Calculations on a Zn atom (bonded to 4 O; 3.55 Å from the defect) at interstitial H (charge +1; as a hydroxyl; nearest metals Zn at 2.4 Å, Zn at 2.5 Å, Zn at 2.6 Å, In at 2.7 Å and Zn at 2.9 Å) in a-InGaZnO4 with HSE06 on r2SCAN geometries (remark: such values missed their lab check; a learned potential made the glass; includes a lasting rearrangement of the glass) yield a quadrupole coupling C_Q of ⁶⁷Zn of -11.1 MHz.